Computed values

Formula  Symmetry  System  experimental value  Theory  Result
VHfS4  P-6m2, hexagonal  -  -  MS-B86bl  near-Fermi-level density of states (DOS, window half-width ≈ 0.2 eV) 0.124 states/eV per atom; spin polarisation near the Fermi level 56.25 %; maximum local spin moment 1.121 Bohr magnetons
Ti2Te  P6_3/mmc, hexagonal  -  -  r²SCAN  near-Fermi-level density of states (DOS, window half-width ≈ 0.2 eV) 0.713 states/eV per atom
InRh2NiC  P4/mmm, tetragonal  -  -  GGA-PBEsol  near-Fermi-level density of states (DOS, window half-width ≈ 0.2 eV) 0.663 states/eV per atom; G_VRH 68.21 GPa; E_VRH 186.3 GPa; C11 383.7 GPa; C12 172.0 GPa; C13 163.6 GPa
molybdenum mononitride  R3m, rhombohedral  in the TiN lattice  -  r²SCAN  near-Fermi-level density of states (DOS, window half-width ≈ 0.2 eV) 0.395 states/eV per atom; ⟨vF⟩ 5.819 10⁵ m/s; isotropically averaged Drude plasma energy 6.216 eV; free-carrier plasma energy in the ab plane 7.128 eV; ωp ∥ c 3.782 eV; product of resistivity and electron mean free path, averaged over directions 7.881 10⁻¹⁶ Ω m²
GaAl3PSb3  R3m, rhombohedral  -  -  GGA-PBEsol  near-Fermi-level density of states (DOS, window half-width ≈ 0.2 eV) 0.043 states/eV per atom; G_VRH 30.06 GPa; E_VRH 76.73 GPa; C11 98.83 GPa; C12 36.50 GPa; C13 32.10 GPa
Pd5Ge2Si3  P4/mmm, tetragonal  in the Ru5Ge2Si3 lattice  -  r2SCAN+rVV10  near-Fermi-level density of states (DOS, window half-width ≈ 0.2 eV) 0.281 states/eV per atom
indium phosphide  I4/m, tetragonal  -  -  DFT-LDA  near-Fermi-level density of states (DOS, window half-width ≈ 0.2 eV) 0.398 states/eV per atom
ZrSn2Se4Te2  P3m1, trigonal  (0001) plane strained biaxially by -0.75%  -  r2SCAN+D3(BJ)  near-Fermi-level density of states (DOS, window half-width ≈ 0.2 eV) 0.152 states/eV per atom; strain energy Es 0.961 meV per atom; mean biaxial stress (tension positive) -0.802 GPa
Ga4N3As  P3m1, trigonal  (10-10) plane strained biaxially by +3%  -  r2SCAN+D3(BJ)-ATM  near-Fermi-level density of states (DOS, window half-width ≈ 0.2 eV) 0.088 states/eV per atom; mean biaxial stress (tension positive) 7.526 GPa
nickel(II) telluride  R-3m, rhombohedral  -  -  HSE06+D3(BJ)  near-Fermi-level density of states (DOS, window half-width ≈ 0.2 eV) 0.471 states/eV per atom; ⟨vF⟩ 7.237 10⁵ m/s
D019 Fe3Ga  -  -  Fe3Ga (Fm-3m): ordered moment 1.5 μB (for Fe, 298 K, site A)  WC  near-Fermi-level density of states (DOS, window half-width ≈ 0.2 eV) 0.808 states/eV per atom; spin polarisation near the Fermi level 19.63 %; maximum local spin moment 2.119 Bohr magnetons
Zr2Hf3Ir  R-3m  -  -  rSCAN  near-Fermi-level density of states (DOS, window half-width ≈ 0.2 eV) 0.979 states/eV per atom